Computed values

- TiPdSi in P21/m: DFT-HSE06 computed energy band gap 0.00 eV
- HfCoRhCu in Pmmm: DFT-r2SCAN real relative permittivity (n² − k²) at 633 nm 16, Im(ε) at 633 nm 34
- La$_{2}$Au$_{4}$SnBi in P$\bar{3}$m1: DFT-r2SCAN rigidity modulus 22.0 GPa, modulus of elasticity 60.6 GPa, Poisson's ratio σ 0.38, calculated density 11.7 g/cc, incompressibility K 79.8 GPa, A$_{U}$ 0.58
- DyRuB2 in Pnma: DFT-r2SCAN Fermi-level DOS projected onto Dy 5d orbitals (per eV per Dy atom) 0.42, Fermi-level DOS projected onto Ru 4d orbitals (per eV per Ru atom) 1.30, Fermi-level DOS projected onto B 2p orbitals (per eV per B atom) 0.32
- TlAgPu$_{2}$Cl$_{8}$ in P2/m: r2SCAN+rVV10 magnetic moment 0.00 Bohr magnetons per atom
- Nb$_{2}$Co$_{2}$InBi in I$\bar{4}$2d: DFT-r2SCAN Co quadrupolar coupling constant C$_{Q}$ (absolute value) 26.1 MHz, maximum cobalt nuclear quadrupole resonance (NQR) frequency 5.06 MHz, electric field gradient V$_{zz}$ at In -1.68 ×10²¹ V/m², quadrupole asymmetry parameter for indium 0.00, In quadrupolar coupling constant C$_{Q}$ (absolute value) 31.3 MHz, maximum indium nuclear quadrupole resonance (NQR) frequency 5.22 MHz
- ScPSe in P4/nmm: DFT-r2SCAN free-carrier plasma energy without interband screening 4.44 eV, minimum unscreened plasma energy over polarizations 1.11 eV, lowest bulk plasmon energy 1.36 eV, transparency window width above the plasmon energy 0.00 eV, solar energy absorption of an opaque layer 48 %, T$_{lum}$ (film thickness 10 nm) 38 %
- Na$_{3}$Y$_{3}$NpSe$_{8}$ in R$\bar{3}$m: r2SCAN+rVV10 E(VB) − E(VB−1) in the spin channel of the valence-band maximum 0.00 eV